DFT results

[PBEsol on HSE06 geometries] 4H-SiC, P_Si-C_i pair, 4H polytype, charge +1, spin 1, on the hexagonal site of Si, about Cs symmetry, nucleus: C with 4 Si at 1.85 to 1.89 Å, 2.73 Å from the atom with the most spin, mean of 2 alike: A_iso(¹³C) = 15.1 MHz, ¹³C anisotropic hyperfine parameter b (A∥ = a + 2b) = 2.09 MHz, net spin within the atom's Voronoi cell = 0.042 electrons